* ScAlN2 in P4/mmm, tetragonal, ε_biax = +3% in the (100) plane, all other strains zero: DFT (r2SCAN) mean electron mass 0.30 m_e